DFT results

Within ωB97M-V/C-PCM//B3LYP-D4, NH$_3$-assisted hydrolysis of the Si–N bond in the silicon nitride cluster model Si(NH$_2$)$_2$(OH)-NHSiH$_3$ in aqueous solution (associative pathway, 3 additional explicit waters, etchant concentration 1 mol/L) (remark: this method missed its lab check; ωB97M-V's Si-N barriers are far below those from measured etch rates) is found to have a largest free energy barrier at 25 °C measured from the reactants or any preceding minimum of 69.3 kJ mol⁻¹ and a log10 of the Eyring rate constant per bond (s⁻¹) at 25 °C and 1 M etchant of 0.7. the wet-etch step in which HF in water breaks the Si-Ge bond of the SiGe cluster model SiH(OH)$_2$-GeH$_3$ (associative pathway, 3 additional explicit waters, etchant concentration 1 mol/L) was studied in r2SCAN-D4/SMD//B3LYP-D4 (remark: this method missed its lab check; ωB97M-V's barriers for Ge and SiGe are far above those from measured etch rates), where its largest free energy barrier at 25 °C measured from the reactants or any preceding minimum equals 47.9 kJ mol⁻¹ and its log10 of the Eyring rate constant per bond (s⁻¹) at 25 °C and 1 M etchant equals 4.4. Si–N scission by H$_3$PO$_4$(aq) at Si(OH)$_2$-NH in cyclo-Si(OH)$_2$NH(SiH$_2$NH)$_2$ (Si3N4 cluster model) (associative pathway, 3 additional explicit waters, etchant concentration 1 mol/L) was studied in r2SCAN-D4/SMD//B3LYP-D4 (remark: this method missed its lab check; ωB97M-V's Si-N barriers are far below those from measured etch rates), where its largest free energy barrier at 25 °C measured from the reactants or any preceding minimum equals 25.2 kJ mol⁻¹ and its log10 of the Eyring rate constant per bond (s⁻¹) at 25 °C and 1 M etchant equals 8.4. the aqueous cleavage of the Si-N bond of SiCl(OH)2-NHSiH3 (a cluster model of nitride with leftover Cl) by OH⁻ (associative pathway, 3 additional explicit waters, etchant concentration 1 mol/L) was studied in DLPNO-CCSD(T)/CBS//B3LYP-D4 plus ωB97M-V/SMD solvation (remark: this method missed its lab check; a lower path may exist; ωB97M-V's Si-N barriers are far below those from measured etch rates), where its largest free energy barrier at 25 °C measured from the reactants or any preceding minimum equals 78.0 kJ mol⁻¹ and its log10 of the Eyring rate constant per bond (s⁻¹) at 25 °C and 1 M etchant equals -0.9. the aqueous-phase breaking of the Ge-H bond of GeH$_3$-H by the F⁻ ion (3 additional explicit water molecules, 1 M etchant, direct pathway without adduct formation) was studied in LC-ωPBE-D3(BJ)/SMD//B3LYP-D4 (remark: this method missed its lab check; ωB97M-V's barriers for Ge and SiGe are far above those from measured etch rates), where its largest free energy barrier at 25 °C measured from the reactants or any preceding minimum equals 174.8 kJ mol⁻¹ and its log10 of the Eyring rate constant per bond (s⁻¹) at 25 °C and 1 M etchant equals -17.8. Within ωB97M-V/C-PCM//B3LYP-D4, the aqueous cleavage of the Zn-O bond of Zn(OH)(H2O)2-OIn(OH)2(H2O) (a cluster model of an oxide of In, Ga, Zn or Sn, such as IGZO or ITO) by oxalic acid (3 extra explicit H2O, [etchant] = 1 M, incoming ligand coordinates to the metal first) (remark: this method missed its lab check; rough, as its top isn't a saddle; the metal has fewer neighbors than in many solids, so may react far more easily than its film; the metal may hold too few waters; ωB97M-V's barriers on metals are below measured ones; forms with a further bridge, which can be much lower, were left out) is found to have a largest free energy barrier at 25 °C measured from the reactants or any preceding minimum of 54.7 kJ mol⁻¹ and a log10 of the Eyring rate constant per bond (s⁻¹) at 25 °C and 1 M etchant of 3.2. Within PBE0-D3(BJ)/SMD//B3LYP-D4, the aqueous cleavage of the Nb-O bond of NbO(OH)2-ONbO(OH)2 (a cluster model of Nb2O5) by HF2⁻ (3 further explicit waters, etchant at 1 mol/L, a path on which the metal first binds the new group) (remark: this method missed its lab check; the metal has fewer neighbors than in many solids, so may react far more easily than its film; the metal may hold too few waters; ωB97M-V's barriers on metals are below measured ones; forms with a further bridge, which can be much lower, were left out) is found to have a largest free energy barrier at 25 °C measured from the reactants or any preceding minimum of 32.5 kJ mol⁻¹ and a log10 of the Eyring rate constant per bond (s⁻¹) at 25 °C and 1 M etchant of 7.1. Within LC-ωPBE-D3(BJ)/SMD//B3LYP-D4, the aqueous cleavage of the Si-Si bond of Si(OSiH3)(SiH3)(OH)-SiH3 (a cluster model of silicon with oxygen) by F⁻ (3 further explicit waters, etchant at 1 mol/L, associative path) (remark: this method missed its lab check) is found to have a largest free energy barrier at 25 °C measured from the reactants or any preceding minimum of 64.8 kJ mol⁻¹ and a log10 of the Eyring rate constant per bond (s⁻¹) at 25 °C and 1 M etchant of 1.4. the wet-etch step in which H$_2$SO$_4$ in water breaks the Si-O bond of the SiO$_2$ cluster model Si(OSiH$_3$)$_3$-OH (associative reaction path, 1 M etchant as a preformed complex, 3 added explicit waters) was studied in r2SCAN-D4/SMD//B3LYP-D4 (remark: this method missed its lab check), where its largest free energy barrier at 25 °C measured from the reactants or any preceding minimum equals 77.5 kJ mol⁻¹ and its common logarithm of the transition-state theory (TST) rate per bond per second with 1 molar pre-associated etchant at 25 °C equals -0.8. Within PBE0-D3(BJ)/SMD//B3LYP-D4, the titanium silicate model compound Si(OH)$_3$-OTi(OH)$_3$ undergoing H$_3$PO$_4$-facilitated Si–O hydrolysis in water (extra explicit waters: 3, etchant: 1 M, mechanism: associative, path: alternative to the lowest found) (remark: this method missed its lab check; the metal has fewer neighbors than in many solids, so may react far more easily than its film; the metal may hold too few waters; forms with a further bridge, which can be much lower, were left out) is found to have a largest free energy barrier at 25 °C measured from the reactants or any preceding minimum of 85.0 kJ mol⁻¹. HF-assisted hydrolysis of the Ge–Ge bond in the germanium cluster model Ge(GeH$_3$)(OH)$_2$-GeH$_3$ in aqueous solution (3 additional explicit water molecules, 1 M etchant, direct pathway without adduct formation) was studied in ωB97M-V/C-PCM//B3LYP-D4 (remark: this method missed its lab check; ωB97M-V's barriers for Ge and SiGe are far above those from measured etch rates), where its largest free energy barrier at 25 °C measured from the reactants or any preceding minimum equals 166.5 kJ mol⁻¹ and its log10 of the Eyring rate constant per bond (s⁻¹) at 25 °C and 1 M etchant equals -16.4. Within PBE0-D3(BJ)/SMD//B3LYP-D4, the aqueous oxidation of the Si-H bond of Si(SiH3)(CH3)(OH)-H (a cluster model of silicon with carbon) by H2O2 (3 extra explicit H2O, [etchant] = 1 M, multistep oxidation pathway) (remark: this method missed its lab check) is found to have a largest free energy barrier at 25 °C measured from the reactants or any preceding minimum of 104.8 kJ mol⁻¹ and a log10 of the Eyring rate constant per bond (s⁻¹) at 25 °C and 1 M etchant of -5.6. Si–O bond cleavage in Si(OH)$_2$F-OSi(OH)$_3$ (SiO$_2$ cluster model) by two HF molecules in aqueous solution (with 3 extra waters treated explicitly, 1 mol L⁻¹ preassembled etchant, via an associative path other than the lowest path identified) was studied in ωB97M-V/SMD//B3LYP-D4 (remark: this method missed its lab check), where its largest free energy barrier at 25 °C measured from the reactants or any preceding minimum equals 46.8 kJ mol⁻¹. the wet-etch step in which H$_3$PO$_4$ in water breaks the Si-N bond of the SiCN cluster model Si(NH$_2$)$_3$-NHSi(CH$_3$)$_3$ (associative pathway, 3 additional explicit waters, etchant concentration 1 mol/L) was studied in r2SCAN-D4/SMD//B3LYP-D4 (remark: this method missed its lab check; probably overstates the barrier, as another protonated group would leave first; ωB97M-V's Si-N barriers are far below those from measured etch rates), where its largest free energy barrier at 25 °C measured from the reactants or any preceding minimum equals 46.2 kJ mol⁻¹ and its log10 of the Eyring rate constant per bond (s⁻¹) at 25 °C and 1 M etchant equals 4.7. Within r2SCAN-D4/SMD//B3LYP-D4, the splitting of the Si–O linkage of SiF$_3$-OSi(NH$_2$)$_3$ (a molecular model of silicon oxynitride) by HF acting with the H$_3$O⁺ cation in aqueous media (associative reaction path, 1 M etchant as a preformed complex, 3 added explicit waters) (remark: this method missed its lab check) is found to have a largest free energy barrier at 25 °C measured from the reactants or any preceding minimum of 34.7 kJ mol⁻¹ and a common logarithm of the transition-state theory (TST) rate per bond per second with 1 molar pre-associated etchant at 25 °C of 6.7. Within LC-ωPBE-D3(BJ)/SMD//B3LYP-D4, the aqueous cleavage of the Si-F bond of Si(OSiH3)(OH)2-F (a cluster model of fluorinated SiO2) by water (microsolvated by 3 additional waters, in pure water, associative channel) (remark: this method missed its lab check) is found to have a largest free energy barrier at 25 °C measured from the reactants or any preceding minimum of 73.6 kJ mol⁻¹ and a per-bond log10 TST rate (rate in s⁻¹) in water alone at T = 25 °C of -0.1. Within ωB97M-V/SMD//B3LYP-D4, the oxidation of the germanium model compound GeH(GeH$_3$)(OH)–GeH$_3$ at its Ge–Ge bond by the HO$_2$⁻ anion in water (3 additional explicit water molecules, 1 M etchant, stepwise oxidation, alternative to the lowest pathway found) (remark: this method missed its lab check; rough, as a constrained structure stands in for a saddle; ωB97M-V's barriers for Ge and SiGe are far above those from measured etch rates) is found to have a largest free energy barrier at 25 °C measured from the reactants or any preceding minimum of 88.6 kJ mol⁻¹. Within ωB97M-V/SMD//B3LYP-D4, the aqueous cleavage of the Si-N bond of Si(CH3)(NH2)2-NHSiH3 (a cluster model of SiCN) by HF (3 further explicit waters, etchant at 1 mol/L, associative path) (remark: this method missed its lab check; probably overstates the barrier, as another protonated group would leave first; ωB97M-V's Si-N barriers are far below those from measured etch rates) is found to have a maximum Gibbs energy rise from the reactants or any on- or off-path minimum to a later transition state at 25 °C of 66.3 kJ mol⁻¹, a log10 of the Eyring rate constant per bond (s⁻¹) at 25 °C and 1 M etchant of 1.2 and a log10 of the bimolecular Eyring rate constant per bond (L mol⁻¹ s⁻¹, 25 °C, dilute limit) of 8.6. the aqueous oxidation of the Si-C bond of SiF3-CH3 (a cluster model of a low-k organosilicate) by H2O2 with F⁻ (1 mol dm⁻³ preassociated etchant, 3 further water molecules treated explicitly, oxidation in more than one elementary step) was studied in r2SCAN-D4/SMD//B3LYP-D4 (remark: this method missed its lab check), where its maximum Gibbs energy rise from the reactants or any on- or off-path minimum to a later transition state at 25 °C equals 88.2 kJ mol⁻¹ and its common logarithm of the transition-state theory (TST) rate per bond per second with 1 molar pre-associated etchant at 25 °C equals -2.7. Within PBE0-D3(BJ)/SMD//B3LYP-D4, Si nitride Si-N scission by HF (SiF$_3$-NHSiH$_3$ cluster, aqueous phase) (associative pathway, 3 additional explicit waters, etchant concentration 1 mol/L) (remark: this method missed its lab check; ωB97M-V's Si-N barriers are far below those from measured etch rates) is found to have a largest free energy barrier at 25 °C measured from the reactants or any preceding minimum of 41.4 kJ mol⁻¹ and a log10 of the Eyring rate constant per bond (s⁻¹) at 25 °C and 1 M etchant of 5.5. Within ωB97M-V/SMD//B3LYP-D4, the aqueous cleavage of the In-N bond of [In(OH)3-NH2]⁻ (a cluster model of InN in an alkali) by H2O2 (keeping its O-O bond) (3 extra explicit H2O, [etchant] = 1 M, incoming ligand coordinates to the metal first) (remark: this method missed its lab check; the metal has fewer neighbors than in many solids, so may react far more easily than its film; the metal may hold too few waters; ωB97M-V's barriers on metals are below measured ones) is found to have a largest free energy barrier at 25 °C measured from the reactants or any preceding minimum of 34.8 kJ mol⁻¹ and a log10 of the Eyring rate constant per bond (s⁻¹) at 25 °C and 1 M etchant of 6.7. the aqueous cleavage of the In-O bond of In(OH)F(H2O)-OIn(OH)2(H2O) (a cluster model of In2O3) by water (3 further explicit waters, in pure water, hydrolysis) was studied in PBE0-D3(BJ)/SMD//B3LYP-D4 (remark: this method missed its lab check; the metal has fewer neighbors than in many solids, so may react far more easily than its film; the metal may hold too few waters; ωB97M-V's barriers on metals are below measured ones; forms with a further bridge, which can be much lower, were left out), where its largest free energy barrier at 25 °C measured from the reactants or any preceding minimum equals 41.6 kJ mol⁻¹ and its per-bond log10 TST rate (rate in s⁻¹) in water alone at T = 25 °C equals 5.5. Within r2SCAN-D4/SMD//B3LYP-D4, the aqueous cleavage of the Si-N bond of SiF3-NHSiH3 (a cluster model of silicon nitride) by NH2OH (by its O) (3 further explicit waters, etchant at 1 mol/L, an alternative to the lowest path found, associative path) (remark: this method missed its lab check; rough, as a constrained structure stands in for a saddle; ωB97M-V's Si-N barriers are far below those from measured etch rates) is found to have a largest free energy barrier at 25 °C measured from the reactants or any preceding minimum of 37.0 kJ mol⁻¹. Si-Si bond cleavage in Si(SiH$_3$)$_2$(OH)-SiH$_3$ (a cluster model of silicon) by OH⁻ in aqueous solution (associative pathway, 3 additional explicit waters, etchant concentration 1 mol/L) was studied in r2SCAN-D4/SMD//B3LYP-D4 (remark: this method missed its lab check), where its largest free energy barrier at 25 °C measured from the reactants or any preceding minimum equals 54.0 kJ mol⁻¹ and its log10 of the Eyring rate constant per bond (s⁻¹) at 25 °C and 1 M etchant equals 3.3.